Computed values

At the rev-vdW-DF2 on r²SCAN+rVV10 geometries level, one S atom on a free-standing graphene sheet with the six carbons of one ring removed (where it lands) shows a μ_anti,max (PAW sphere) of 0.51 Bohr magnetons and a largest on-site moment in the PAW sphere, magnitude of 0.51 Bohr magnetons.